When a complex of B-site C and a N vacancy defect in hexagonal boron nitride (experimental lattice parameters, charge state +1, S = 1/2, approximately C_2v symmetry) is calculated with r2SCAN on HSE06 geometries, the summed spin population Σρ(B) is 0.36 electrons, the summed spin population Σρ(C) is 0.58 electrons and the summed spin population Σρ(N) is 0.06 electrons.